{"compound": "HfTi3Si2Ge2", "space_group": "Pm", "method": "DFT-PBE", "lowest optical phonon frequency at Γ (imaginary shown as negative) [cm^-1]": 111.0}
{"compound": "AuIn4Sb5", "space_group": "No. 8", "method": "PET-OMat-S (machine-learned potential)", "lowest optical phonon frequency at Γ (imaginary shown as negative) [cm^-1]": 28.86}
{"compound": "Ti2SrSnO6", "space_group": "No. 99", "method": "DFT-PBEsol", "lowest optical phonon frequency at Γ (imaginary shown as negative) [cm^-1]": -100.5, "one-third of the trace of the high-frequency dielectric tensor": 6.831, "direction-averaged n(0)": 2.614, "extraordinary minus ordinary refractive index": -0.186}
{"compound": "Ru3Rh", "space_group": "Pm-3m", "method": "DFT-PBEsol", "lowest optical phonon frequency at Γ (imaginary shown as negative) [cm^-1]": 128.8}
{"compound": "VTiSi2", "space_group": "No. 47", "method": "PET-OMat-S (machine-learned potential)", "lowest optical phonon frequency at Γ (imaginary shown as negative) [cm^-1]": 59.39}
{"compound": "NiAs-type MnSe", "space_group": "P63/mmc", "method": "DFT-r2SCAN", "lowest optical phonon frequency at Γ (imaginary shown as negative) [cm^-1]": 93.14}
{"compound": "HP3-SiS2", "method": "DFT (LDA)", "lowest optical phonon frequency at Γ (imaginary shown as negative) [cm^-1]": 119.4}
{"compound": "Ge3Si", "space_group": "P-6m2", "system": "-1% uniaxial strain along [0001]", "method": "GFN1-xTB (tight binding)", "lowest optical phonon frequency at Γ (imaginary shown as negative) [cm^-1]": 43.07}
{"compound": "rock-salt SrO", "system": "under uniaxial strain of -1% in the [001] direction", "method": "DFT-PBEsol", "lowest optical phonon frequency at Γ (imaginary shown as negative) [cm^-1]": 198.6, "one-third of the trace of the high-frequency dielectric tensor": 3.888, "observed": "unstrained SrO (Fm-3m): electronic permittivity = 3.31 (square of refractive index, labelled sodium D line)"}
{"compound": "KPS3", "space_group": "No. 12", "method": "PET-OMat-S (machine-learned potential)", "lowest optical phonon frequency at Γ (imaginary shown as negative) [cm^-1]": 40.41}
{"compound": "NiCoMoSi6", "space_group": "No. 107", "method": "SevenNet-l3i5 (machine-learned potential)", "lowest optical phonon frequency at Γ (imaginary shown as negative) [cm^-1]": 122.8}
{"compound": "GaSbSeTe2", "system": "two-dimensional structure", "method": "DFT-PBEsol", "lowest optical phonon frequency at Γ (imaginary shown as negative) [cm^-1]": -25.25}